Calculated properties

compound  space group  functional  remark  average volume per atom [Å³ per atom]
orthorhombic IrP  Pnma  SevenNet-0 (machine-learned potential)  doubtful: it relaxed to a cell whose proportions differ from the given one's by over 8%  15